Tricarbonyl(2,3-dimethylbutadiene)ruthenium adsorbed on bare amorphous HfO2 substrate (supercell area of 1.19 nm²) was studied in transition-state theory on ωB97M-V//r²SCAN+rVV10 (remark: not checked against measurements; one patch of a glass that a learned potential made), where its k_B T² d ln k_des/dT for molecular desorption at 250 °C equals 1.25 eV, its log10 of the molecular desorption rate constant in s⁻¹ at 150 °C equals 3.8, its log10 of the molecular desorption rate constant in s⁻¹ at 250 °C equals 6.7, its log10 of the molecular desorption rate constant in s⁻¹ at 350 °C equals 8.6 and its log10 of the molecular desorption rate constant in s⁻¹ at 450 °C equals 10.0.

(ethylcyclopentadienyl)(pyrrolyl)ruthenium adsorbed on bare TiN(100) (1.16 nm² cell, gas at 10 Pa) was studied in transition-state theory on r²SCAN+rVV10 (remark: not checked against measurements; a lower, reacted state exists), where its lg θ_eq for molecular adsorption at 250 °C, with no reactions considered equals 0.0.